Simulation summary

According to r2SCAN meta-GGA, Re on Zr's site in monoclinic ZrO2 (P21/c) has a Bader charge of the Re atom (defect charge -3) of 1.13 e.
According to r2SCAN meta-GGA, Re on Ca's site in CaF2 (Fm-3m) has a Bader charge of the Re atom (defect charge +4) of 3.30 e, a Bader charge of the Re atom (defect charge +3) of 2.96 e, a Bader charge of the Re atom (defect charge +2) of 2.51 e, a Bader charge of the Re atom (defect charge +1) of 1.99 e, a Bader charge of the Re atom (defect charge 0) of 1.41 e and a Bader charge of the Re atom (defect charge -1) of 0.80 e.
At the r2SCAN meta-GGA level, Re(Zr) in ordered Hf0.5Zr0.5O2 (P-1) (ordered alloy) shows a Bader charge of the Re atom (defect charge -3) of 1.09 e, a Bader charge of the Re atom (defect charge -4) of 0.69 e and a Bader charge of the Re atom (defect charge -5) of 0.40 e.
According to r²SCAN+rVV10, Re(Cd) in wurtzite CdSe (remark: this charge state isn't settled) has a Bader charge of the Re atom (defect charge +2) of 0.97 e.